LiMoOCl2F3 (P-1), (-112) surface by r2SCAN+rVV10 → surface energy γ 0.23 J/m2